| Crystal | Symmetry | Method | Result |
|---|---|---|---|
| tetragonal Pd$_{6}$ThY | No. 123 | r²SCAN | yttrium 4d density of states at the Fermi energy per eV per yttrium atom 0.19; thorium 6d density of states at the Fermi energy per eV per thorium atom 0.21; thorium 5f density of states at the Fermi energy per eV per thorium atom 0.060; palladium 4d density of states at the Fermi energy per eV per palladium atom 0.027 |
| tetragonal InAuHfMg | No. 99 | r²SCAN | hafnium 5d density of states at the Fermi energy per eV per hafnium atom 1.05; gold 5d density of states at the Fermi energy per eV per gold atom 0.11; indium 5s density of states at the Fermi energy per eV per indium atom 0.091; indium 5p density of states at the Fermi energy per eV per indium atom 0.25 |